First-principles data

Task: estimate the HSE06 hybrid DFT result for NaCu₃ZrSe₂S₂ (Cmm2, orthorhombic) (remark: doubtful: the cell is unstable against strain in DFT).
Answer: arithmetic mean of the Voigt and Reuss shear moduli 14.43 GPa, Hill-averaged Young's modulus 38.64 GPa, νH 0.338, longitudinal sound velocity vl (polycrystalline) 3.716 km/s, polycrystalline shear wave velocity 1.837 km/s and Debye temperature derived from elastic moduli 216.7 K

Q: What does r2SCAN meta-GGA give for NbMo₃Co₄Si₄ (Pm, monoclinic)?
A: The electronic density of states near the Fermi level (within about 0.4 eV) is 0.647 states/eV per atom and the formation energy referenced to the Pnma phases of NbCoSi and MoCoSi is -5.171 meV per atom.

Task: estimate the HSE06 hybrid DFT result for an arsenic-on-silicon substitution (AsSi) in Ti₃FeAl₃Si₂ (P31m, trigonal) (substitution level 1/6).
Answer: electronic density of states near the Fermi level (within about 0.4 eV) 0.473 states/eV per atom

Q: What does DFT (PBEsol) give for Mg₆In₂Ga (Immm, orthorhombic)?
A: The calculated band gap is 0.00 eV.

Q: What does HSE06 hybrid DFT give for the TiW₂(110) surface (I4/mmm, tetragonal) (slab thickness = 11.1 Å)?
A: The calculated band gap is 0.00 eV.

Task: estimate the HSE03 result for the (100) surface of ScMnGe (P4/nmm) (9.5 Å film) (remark: doubtful: it includes the strain energy of another functional's geometry).
Answer: surface energy σ 1.67 J m⁻²

Task: estimate the r2SCAN meta-GGA result for a neutral lead-on-cadmium antisite defect (PbCd) in Pb₂CdSe₃ (P3̄m1, trigonal) (24-atom cell, chemical potentials of the pure elements).
Answer: defect formation energy 0.09 eV

Q: What does r2SCAN meta-GGA give for a neutral silver vacancy defect (VAg) (site 1 of 3) in Ag₅Al (Cmmm, orthorhombic) (36-atom host supercell) (remark: doubtful)?
A: The electronic density of states near the Fermi level (within about 0.4 eV) is 0.296 states/eV per atom.

Q: What does r2SCAN meta-GGA give for Ta substituting for Nb (6-fold site) in TiNb2AlC3 (R3m) (1 in 8)?
A: The electronic density of states near the Fermi level (within about 0.4 eV) is 0.426 states/eV per atom.

Q: What does HSE06 hybrid DFT give for the (001) surface of Ca3VN3 (Cmcm) (12.5 Å film)?
A: The surface energy σ is 0.93 J m⁻².

Q: What does DFT (PBEsol) give for Ag₁₂Zn₃Sn (P4/mmm, tetragonal)?
A: The electronic density of states near the Fermi level (within about 0.4 eV) is 0.281 states/eV per atom.

Task: estimate the r2SCAN+rVV10 result for the TaNi₄Al₅(110) surface (P4/mmm, tetragonal) (slab thickness = 8.0 Å).
Answer: WF 4.71 eV

Q: What does DFT-LDA give for Sn₂S₃Te (Pmc2₁, orthorhombic)?
A: The electronic density of states near the Fermi level (within about 0.4 eV) is 0.160 states/eV per atom.

Q: What does TM give for the (001) surface of Ta2WC3 (I4/mmm) (13.2 Å film)?
A: The electronic density of states near the Fermi level (within about 0.2 eV) is 0.404 states/eV per atom.

Task: estimate the HISS+SOC result for Ag₃PtAlGa (Pm, monoclinic).
Answer: electronic density of states near the Fermi level (within about 0.4 eV) 0.219 states/eV per atom

Q: What does DFT (PBEsol) give for Ta₃Nb₂VC₆ (C2/m, monoclinic)?
A: The electronic density of states near the Fermi level (within about 0.4 eV) is 0.392 states/eV per atom.

Task: estimate the DFT-LDA result for the SrZn₂Ge₂(100) surface (P4/nmm, tetragonal) (slab thickness = 8.7 Å).
Answer: WF 4.01 eV

Task: estimate the OFR2 result for a nickel-on-copper substitution (NiCu) in Sr₂Pt₄CuAl₃ (P4̄m2, tetragonal) (substitution level 1/4) (remark: doubtful: it includes the strain energy of another functional's geometry).
Answer: substitutional energy 0.29 eV

Task: estimate the vdW-DF-cx result for Pd₂PtGe₂ (Cmc2₁, orthorhombic).
Answer: electronic density of states near the Fermi level (within about 0.2 eV) 0.352 states/eV per atom

Q: What does DFT (PBEsol) give for BaY₂S₃ (P3̄m1, trigonal)?
A: The single-crystal elastic constant C33 is 126.2 GPa, the single-crystal elastic constant C44 is 66.93 GPa, the νH is 0.264, the longitudinal sound velocity vl (polycrystalline) is 5.336 km/s, the polycrystalline shear wave velocity is 3.024 km/s and the Debye temperature derived from elastic moduli is 350.8 K.

Q: What does r2SCAN meta-GGA give for an arsenic-on-sulfur substitution (AsS) (site 2 of 2) in TiSn₄S₂Se₈ (P3m1, trigonal) (substitution level 1/6)?
A: The calculated energy separation between the highest filled and lowest empty states is 0.000 eV.

Task: estimate the DFT (PBEsol) result for the CaPtP(112̄0) surface (P6̄m2, hexagonal) (slab thickness = 10.0 Å) (remark: doubtful).
Answer: electronic density of states near the Fermi level (within about 0.2 eV) 0.365 states/eV per atom

Q: What does G0W0+BSE give for CaZrNb₂O₈ (I4̄m2, tetragonal)?
A: The lowest direct exciton binding energy is 0.574 eV and the n at 589 nm including e–h interaction is 2.042.

Task: estimate the r2SCAN meta-GGA result for a neutral lanthanum vacancy defect (VLa) (next to 2 Po and 4 Te) in La₄PoTe₃ (Pm3̄m, cubic) (32-atom host supercell).
Answer: average outward relaxation of the first-neighbor shell around the defect -0.075 Å and maximum displacement of a host atom from its unrelaxed position 0.170 Å

Q: What does BLYP give for the NbVC(100) surface (Pnma, orthorhombic) (slab thickness = 15.7 Å)?
A: The WF is 3.26 eV.

Task: estimate the PET-MAD-S 1.6+D3(BJ) (machine-learned potential) result for AgCdHgAlTe₄ (I4̄, tetragonal).
Answer: polycrystalline shear wave velocity 1.482 km/s and Debye temperature derived from elastic moduli 155.9 K

Q: What does DFT-LDA give for neutral interstitial hydrogen (Hᵢ) in BaZrSiO₅ (C2/c, monoclinic) (32-atom host supercell)?
A: The calculated energy separation between the highest filled and lowest empty states is 1.244 eV.

Q: What does r2SCAN meta-GGA give for a zinc-on-platinum substitution (ZnPt) in Pt₂Al₃ (P3̄m1, trigonal) (substitution level 1/18)?
A: The electronic density of states near the Fermi level (within about 0.4 eV) is 0.164 states/eV per atom.

Q: What does HSE06 hybrid DFT give for a neutral Ti-on-Al antisite in TiIrCuAl (F-43m) (32-atom cell)?
A: The electronic density of states near the Fermi level (within about 0.4 eV) is 0.527 states/eV per atom.

Q: What does HSE06 hybrid DFT give for an isolated sheet of MnCoSe₂ (P4̄m2, tetragonal) (2-layer) (remark: doubtful)?
A: The calculated band gap is 0.74 eV.

Task: estimate the MS-B86bl result for the InAu₂Sb(112̄0) surface (P6̄m2, hexagonal) (slab thickness = 8.6 Å).
Answer: WF 4.36 eV

Task: estimate the HSE06 hybrid DFT result for the L21 MnCu₂In(110) surface (slab thickness = 6.5 Å).
Answer: net spin moment 1.12 μB/atom